Simulation summary

According to DFT (r2SCAN), AsF₃IRb [P1̄, No. 2] has an absolute value of the nuclear quadrupole coupling constant of arsenic of 173 MHz, a highest As NQR frequency of 86.6 MHz, an electric field gradient Vzz at I of -7.57 ×10²¹ V/m², an asymmetry parameter of the electric field gradient at I of 0.87, an absolute value of the nuclear quadrupole coupling constant of iodine of 126 MHz and a highest I NQR frequency of 34.0 MHz.